Computed values

Lu4Zr3O12 [P1] was studied in r2SCAN, where its volume equals 13 A^3/atom.
K3SrNi2F9 [P-3m1, No. 164] was studied in r2SCAN+U, where its 3p-projected electron count per K site in the occupied bands equals 6.0, its mean energy of the filled potassium 3p states measured from the valence band edge equals -10.98 eV, its 3d-projected electron count per Ni site in the occupied bands equals 8.1, its mean energy of the filled nickel 3d states measured from the valence band edge equals -1.35 eV, its 2p-projected electron count per F site in the occupied bands equals 5.8 and its mean energy of the filled fluorine 2p states measured from the valence band edge equals -2.36 eV.
Within r2SCAN, Y2NiIrAl4 [Amm2] is found to have a Fermi-level density of states of 0.54 per eV per atom.
Th2Al [I4/mcm] was studied in r2SCAN, where its mean atoms-in-molecules (AIM) charge on Th equals 0.47 e and its mean atoms-in-molecules (AIM) charge on Al equals -0.94 e.